| crystal | symmetry | case | functional | remark | result |
|---|---|---|---|---|---|
| AgKF$_{2}$ | Pmma | - | r²SCAN | - | hole mass (harmonic mean over directions) 2.239 m_e |
| MgSrO$_{4}$ | C2 | +0.5% biaxial strain in the (100) plane | r²SCAN | - | onset of strong absorption (10 per μm) 4.055 eV; reflectance at 589 nm 8.809 %; refractive index at 589 nm 1.844; extinction coefficient at 589 nm 0.000; refractive index at 193 nm 1.994; extinction coefficient at 193 nm 0.139 |
| Bi$_{2}$GaTi$_{3}$Zr$_{3}$ | P$\bar{6}$2m | +2.4% biaxial strain in the (0001) plane | r²SCAN | - | calculated band gap 0.00 eV |
| Zn$_{2}$Sc$_{2}$O$_{5}$ | P$\bar{3}$m1 | - | AM05 | doubtful | hole mass (harmonic mean over directions) 1.270 m_e |